HSE06 predicts that AlMgO4Sc [R3m] has a theoretical lowest direct bandgap of 6.12 eV.

r2SCAN predicts that α-N2SZr2 (gap: own, wavelength: 589, thickness: 500) has a theoretical absorption onset relative to the band gap of 1.40 eV, a theoretical Kane energy parameter of the lowest vertical band-to-band transition of 0.01 eV, an index of refraction at 589 nm of 3.25 and an optical anisotropy Δn (589 nm) of 0.108.